Computed values

At the DD-PBE0 on HSE06 geometries level, Fe on Ga's site next to N on O's site in β-Ga2O3 (space group C2/m) (charge +1, spin 5/2, on the Ga site with 6 O at a mean 2.00 Å and the O site with 3 Ga at a mean 1.87 Å, about Cs symmetry, nucleus: Fe with 5 O at 1.94 to 2.13 Å and 1 N at 2.09 Å, part of the defect and with the most spin) (remark: transition-metal guests' couplings missed their lab check; the orbital term is left out, and may be large) shows a ⁵⁷Fe Fermi contact coupling of -20.7 MHz and an anisotropic ⁵⁷Fe hyperfine coupling constant b (A∥ = a + 2b) of -0.26 MHz.